crystal	symmetry	system	functional	remark	lowest zone-center optical phonon frequency (negative if imaginary) [cm-1]
MnIr7	Fm-3m	-	SevenNet-0 (machine-learned potential)	not the ground state	40.21
Mg2AgGaTe4	I-42m	+1.5% uniaxial strain along [001]	PET-OMAD-S (machine-learned potential)	-	43.61